According to r2SCAN meta-GGA, Mn on a Cu site at the Σ5 (310)[001] symmetric tilt grain boundary of θ-phase CuAl2 (one solute atom per 0.91 nm²) (remark: not checked against measurements) has a Rice-Wang embrittlement energy per solute atom, signed negative for embrittlers and positive for cohesion enhancers, solute at its lowest-energy site on either fracture surface of -0.15 eV, a change in work of separation per unit area (solute at its most stable site on either fracture surface) of -0.03 J m⁻² and a surface segregation energy from a substitutional site in bulk CuAl2, solute at its most stable site on either fracture surface (negative if bound) of -0.09 eV. At the PBEsol on r²SCAN geometries level, Ge on Ga's site at the antiphase boundary on (110) in GaP [F-43m] (after sliding sideways from the ideal structure, charge +1) (remark: not checked against measurements; the reference site may not be converged) shows a segregation energy at the site closest to the fault plane (negative = bound) of -0.349 eV. According to PBE0-D3(BJ)//ωB97X-D3(BJ), I atom elimination from CH3I upon gas-phase electron capture to leave the CH3⁻ anion (remark: not checked against measurements) has a thermodynamic energy threshold E_thr at 0 K of 2.45 eV. At the r²SCAN-D4//ωB97X-D3(BJ) level, the gas-phase dissociative electron attachment e⁻ + IrO2F → IrOF⁻ + O (remark: not checked against measurements) shows a thermodynamic energy threshold E_thr at 0 K of 2.35 eV. According to HISS + one-dimensional multiphonon theory with HSE06 coupling, an interstitial nitrogen atom in beta-Ga2O3 (net spin 1 μB at charge 0 and 0 μB at charge -1, in a metastable form at charge 0) (remark: the carrier changes its orbital on the way; such values missed their lab check badly, and real capture can be far faster) has a direct non-radiative multiphonon capture cross-section for electrons at 300 K, defect initially in charge state 0 of 1.5e-16 cm². At the r2SCAN meta-GGA level, Sc-site S at the commensurate Al3Sc(111)/TaN(0001) heterointerface, with TaN in the WC structure type and Ta-terminated (one solute atom per 0.87 nm², matched at 1:4 surface cells, rotated by 0°, TaN strained by -1.6% and -1.6%) (remark: not checked against measurements; an idealized interface, with no sites tried inside the TaN; the host has moments that may be an artifact; the conductor would break within itself first) shows a surface segregation energy of a substitutional solute from bulk Al3Sc onto the Al3Sc fracture surface (< 0 when bound) of -2.15 eV. At the PBE0-D3(BJ) on r²SCAN+rVV10 geometries level, one CO2 molecule in organosilica glass (SiCOH) with Si:CH3 = 3:2 (model composition Si27C18O45H54) (at one cell's bottleneck, centred 2.02 Å from the nearest atom of the undisturbed glass, closest contact O to H 2.14 Å) (remark: not checked against measurements; the glass is a bond-switching model) shows an ETS − E_gas for permeation (TS: highest point of the easiest path through the glass, gas: free-gas reference state) of 0.36 eV and an ETS − E_min for diffusion (TS: highest point of the easiest path through the glass, min: lowest-energy site) of 0.62 eV. According to r²SCAN+rVV10, polar orthorhombic (Pca21) HfO2 with Ce on 6.25% of the cation sites ((001) film at +3% biaxial strain, one quasi-random Hf30Ce2O64 cell) has a unit-cell volume per cation site of 35.08 Å³, a d_polar, anion average, referenced to fluorite sites of 0.240 Å and an in-plane film stress, averaged over the two in-plane directions (tensile > 0) of 11.5 GPa. According to B2GP-PLYP-D3(BJ)//ωB97X-D3(BJ), the gas-phase dissociation MoCl4(NCMe) → MoCl4 + MeCN (NCMe: acetonitrile) (remark: not checked against measurements) has a 0 K bond dissociation energy of 0.87 eV. At the PBEsol + Boltzmann transport level, hcp Ru [P63/mmc] shows a ρph along the a axis at 673 K of 15.9 micro-ohm cm, a phonon-limited electrical resistivity along c at 673 K of 12.2 micro-ohm cm and an average electrical resistivity over crystal directions at 673 K, phonon scattering only of 14.5 micro-ohm cm. At the r²SCAN+rVV10//rev-vdW-DF2 level, the reaction Ni(iPr-dad)2(g) + SiH3N(CH3)2(g) → NiSi(s) + CH3NCH2(g) + 10/3 CH3CCH(g) + 2 CH3CN(g) + 2 HCN(g) + 22/3 H2(g) (iPr-dad: 1,4-diisopropyl-1,4-diazabutadiene) (remark: this method missed its lab check, putting depositions too far uphill) shows a ΔEel for the reaction of 15.14 eV, a free energy change of the reaction at 200 °C, 1 bar of each gas of 3.24 eV, a free energy change of the reaction at 300 °C, 1 bar of each gas of 1.18 eV and a free energy change of the reaction at 400 °C, 1 bar of each gas of -0.89 eV. According to r²SCAN+rVV10, the etch step (*N)3Si(NH2) + HF(g) + NH3(g) → (*N)3SiF + NH3(g) + NH3(g) (HF replacing NH2, with NH3 as the proton's relay) on amorphous Si3N4 with 4.3 NH2 and 4.3 NH per nm² (at the Si that starts bonded to N at 1.72, N at 1.75, N at 1.77 and N at 1.77 Å, whose 1.72 Å bond breaks, 1.16 nm² cell) (remark: this method missed its lab check on barriers; a lower adsorbed state, with the proton already passed, may exist; a proton is already shared or passed in the adsorbed state; its edge-sharing tetrahedra may be unusually reactive; one patch of a glass that a learned potential made; one site of one small amorphous model; the surface is metastable, as it has a lower form) has an E(TS) − E(adsorbed reactants) of 1.23 eV. According to r²SCAN + transition-state theory with r²SCAN vibrations, an aluminum vacancy in AlRe2 [I4/mmm] (remark: this method missed its lab check on diffusion in compounds) has a log10 of the defect diffusivity in the basal plane in cm²/s at 300 °C of -30.2. According to HSE06 hybrid DFT, wurtzite Al0.67Sc0.33N doped with 12.5% In on the cation sites (stress-free, one quasi-random Al26Sc16In6N48 cell, single domain) (remark: the same calculation in r2SCAN+rVV10 missed its lab check) has a 33 component of the piezoelectric strain tensor d of 19.9 pm/V, a 31 component of the piezoelectric strain tensor d of -7.4 pm/V, a 15 component of the piezoelectric strain tensor d of -2.7 pm/V and a d33,f with in-plane substrate clamping, along c of 10.99 pm/V. According to rev-vdW-DF2 on r²SCAN+rVV10 geometries, the reaction Si-O + H2 → Si-H + H-O of one molecule with one Si-O bond in low-k organosilicate glass (SiCOH) with a 1:1 CH3:Si ratio (Si22C22O33H66 supercell) (at one 1.63 Å bond picked for a low product, with the attacked Si bonded to 3 O and 1 C, and the leaving O to 2 Si at an angle of 135° to the bond) (remark: not checked against measurements; the glass is a bond-switching model) has an energy of the unreacted molecule adjacent to the bond vs. the isolated molecule and guest-free glass of 0.35 eV. At the HSE06 on r²SCAN geometries level, an H atom (neighbours Ga at 1.64 Å (which has 3 O), Ga at 1.83 Å (4 O); nearest O at 2.60 and 2.64 Å) at an O vacancy holding one H (charge 0; as H on metal; the missing O was bonded to 1 In and 2 Ga; nearest metals Ga at 1.9 Å, Ga at 1.9 Å, Zn at 3.0 Å, Ga at 3.1 Å and Ga at 3.2 Å) in amorphous indium gallium zinc oxide with an atomic ratio of In:Ga:Zn = 1:2:1 (remark: not checked against measurements; a learned potential made the glass; this form is never the stable one in HSE06) shows an A_iso(¹H) of 5.9 MHz, a ¹H HFCC (smallest-magnitude principal component) of 5.1 MHz, a principal value of A(¹H) with the second-largest magnitude of 5.4 MHz and a ¹H A-tensor principal value (largest by absolute value) of 7.1 MHz. At the HSE06-D3(BJ)//r²SCAN+rVV10 level, the etch step (*Si)2(*SiF)SiF → the surface without it + SiF2(g) (SiF2 leaving, with its neighbour's F; once the site has reacted with 1 F2) on bare Si(100), with buckled dimers (p(2×2)) (1.18 nm² cell) (remark: r2SCAN+rVV10 missed its lab check on desorption; for the first to leave a perfect terrace; other bonds change too) shows an overall reaction energy to the desorbed products of 5.00 eV. At the HSE06 hybrid DFT level, a terminal O with a dangling bond, attached to one Si, near the interface of SiO2 on Si(111) in model 2 (0.7 Å into the amorphous SiO2 from interface 2) (remark: one site in one model) shows an integrated spin density in charge state -1 of 0.00 μ_B, a minimum bond length at the O atom (O–Si bond), charge state -1 of 1.549 Å and an atomic charge of O in the intrinsic atomic orbital basis, charge state -1 of -0.96 e. According to HSE06 on r²SCAN geometries, an In atom (bonded to 4 O; to 5 O without the defect; 1.73 Å from the defect) at an O vacancy holding one H (charge -1; as H on metal; the missing O was bonded to 1 In and 2 Zn; nearest metals In at 1.7 Å, Zn at 1.8 Å, Zn at 1.9 Å, Zn at 2.5 Å and Zn at 3.2 Å) in underdense amorphous InGaZnO4 of density 5.24 g/cm³ (remark: such values missed their lab check, which had only other elements; a learned potential made the glass; metals trap two of the electrons, and in HSE06 such forms are almost never as stable as charge +1) has a ¹¹⁵In NQCC (C_Q) of 361 MHz. According to ωB97X-D3(BJ), the In(CH3)3 + SiCl4 → In(CH3)2Cl + SiCl3CH3 ligand-exchange transition state in the gas phase (singlet path) has a length of the developing silicon–carbon bond of 2.46 Å and a Mayer bond order of the developing silicon–carbon bond of 0.46. According to r²SCAN on r²SCAN+rVV10 geometries, a surface Hf atom (bonded to 6 O, and to Cl of the adsorbate; 1.9 Å below the adsorbate-free surface's top heavy atom; one of 2 alike) beside the adsorbed product of the step O-H* + Si2Cl6 → O-Si(SiCl3)Cl2* + HCl (SiCl3 = trichlorosilyl) on hydroxylated m-HfO2(-111) with terminal and bridging OH coverages of 2.3 and 2.3 nm⁻² (coverage 0.76 per nm²) (remark: the product may have lower forms) has a ground-state QTAIM charge of Hf of 2.63 e. At the HISS level, an As DB (backed by 2 Ga) near the Al2O3/GaAs(001) interface (As-terminated GaAs) (0.7 Å into the GaAs from interface 1, the upper As-terminated (001) face of GaAs against Al2O3, total charge 0, reaction: among the atoms of As• + H2O, a step that breaks O-H and forms As-H and Al-O) (remark: one path at one site in one model; a more direct path may be much lower; the reactants have a lower arrangement; not checked against measurements) shows an activation barrier in the forward direction of 0.45 eV. According to LAK on r²SCAN geometries, an O atom (bonded to 3 In; 2.97 Å from the defect) at an O vacancy (charge +2; the missing O was bonded to 3 In and 1 Zn; nearest metals Zn at 1.9 Å, In at 1.9 Å, In at 2.6 Å, In at 2.9 Å and In at 3.0 Å) in amorphous indium gallium zinc oxide with an atomic ratio of In:Ga:Zn = 3:1:2 (remark: such values missed their lab check; a learned potential made the glass) has a ¹⁷O quadrupole coupling constant (C_Q) of 5.19 MHz. According to binary-encounter-Bethe (BEB) theory on Hartree-Fock orbitals with an ωB97M-V threshold, gaseous PMe2(iPr) (name: isopropyldimethylphosphine) (remark: not checked against measurements) has a peak electron-impact TICS of 17.6 Å² and an electron kinetic energy at the ionisation cross-section peak (E_peak) of 70 eV. At the transition-state theory on HSE06-D3(BJ)//r²SCAN+rVV10 level, tricarbonyl(cycloheptatriene)molybdenum adsorbed on a full inhibitor layer of (dimethylamino)trimethylsilane (bound by SiMe3(NMe2) + H* → SiC3H9* + C2H7N; 2.8 per nm²), less one molecule per cell, on non-crystalline SiO2 with 4.1 surface OH groups per square nanometer (1.45 nm² cell) (remark: not checked against measurements; one patch of a glass that a learned potential made; the slab has a lower form; with estimated vibrations) shows an Arrhenius activation energy of molecular desorption at 250 °C of 0.72 eV, a log10(k_des/s⁻¹) for molecular desorption at 150 °C of 9.3, a log10(k_des/s⁻¹) for molecular desorption at 250 °C of 11.0 and a log10(k_des/s⁻¹) for molecular desorption at 350 °C of 12.1. At the LC-ωPBE-D3(BJ)/SMD//B3LYP-D4 level, the reaction of NH2OH with Si(OH)3(NH2) in water to give NH3 and Si(OH)3(ONH2) (undissociated molecules at 1 mol/L in pure water, no explicit solvent) (remark: checked against only a few measurements) shows a reaction free energy at 25 °C of -25.4 kJ mol⁻¹. According to CCSD(T)//PBE0-D3(BJ), the gas-phase reaction CF2O → CFO + F has a reaction enthalpy ΔrH at T = 298 K of 502.9 kJ mol⁻¹. According to PBEsol on HSE06 geometries, a pair made of a nitrogen vacancy and a gallium vacancy in wurtzite GaN [P63mc] (charge -1, spin 1/2, about C1 symmetry, nucleus: Ga with 4 N at 1.92 to 1.96 Å, 1.92 Å from the atom with the most spin, the higher in isotropic coupling's size of 2 such) has a ⁶⁹Ga quadrupolar coupling constant CQ of 11.0 MHz and a Voronoi atomic spin population ρ of -0.001 electrons. At the HSE06+D3(BJ)//r²SCAN+rVV10 level, a 4-atom Ir cluster on monolayer MoSe2 (lowest form found, unreacted with the surface) (remark: the same calculation in r2SCAN+rVV10 missed its lab check; rests on an intact structure that is metastable against reacting with the surface; the program warned about an electronic state) shows an energy gain per atom on clustering of isolated adatoms (positive if clustering is favourable) of 1.20 eV and a reaction energy for dissociation into adsorbed fragments of 2 and 2 atoms of 3.52 eV. According to RPBE//r²SCAN+rVV10, the etch step (*Ge)2(*GeH)GeH + NH3(g) → (*Ge)2GeH(NH2) + *GeH2 (NH3 breaking the Ge-Ge dimer bond) on hydrogen-passivated Ge(100)-2×1 surface with one hydrogen atom on each dimer atom (1.28 nm² cell) (remark: not checked against measurements) has an adsorption energy E_ads before reaction (negative = exothermic) of 0.08 eV, a reaction energy from separated reactants to product of 0.79 eV and a product energy relative to the separated reactants at the best site found of 0.70 eV. At the r²SCAN + T-matrix and Boltzmann transport level, a titanium substitutional on aluminum in wurtzite AlN (neutral, 1 unpaired electron, 1e20 defects/cm³) (remark: this method missed its lab check; leaves out scattering by the defect's spin or reorientation) shows an avg. phonon-defect scattering rate (ΔIFC only, f = 2 THz) of 0.63 ns⁻¹, an avg. phonon-defect scattering rate (ΔIFC only, f = 3 THz) of 4.0 ns⁻¹, an avg. phonon-defect scattering rate (ΔIFC only, f = 4 THz) of 22 ns⁻¹, an avg. phonon-defect scattering rate (ΔIFC only, f = 6 THz) of 140 ns⁻¹, an avg. phonon-defect scattering rate (ΔIFC only, f = 8 THz) of 69 ns⁻¹ and an avg. phonon-defect scattering rate (ΔIFC only, f = 12 THz) of 42 ns⁻¹. According to HSE06 on r²SCAN geometries, an O atom (neighbours Ga at 1.84 Å (which has 4 O), Zn at 1.95 Å (3 O), In at 2.10 Å (5 O); 2.49 Å from the defect) at an O vacancy holding two H (charge +1; as two H on metals; the missing O was bonded to 4 Zn; nearest metals Zn at 1.8 Å, Zn at 1.9 Å, Zn at 1.9 Å, Zn at 2.1 Å and Ga at 3.5 Å) in amorphous indium gallium zinc oxide with an atomic ratio of In:Ga:Zn = 5:1:6 (remark: a learned potential made the glass; the structure isn't a minimum in HSE06; this form is never the stable one in HSE06) has a l = 0 component of the spin population in the atom's PAW augmentation sphere of 0.002 electrons and a p-electron spin moment of the atom within its PAW sphere of 0.031 electrons.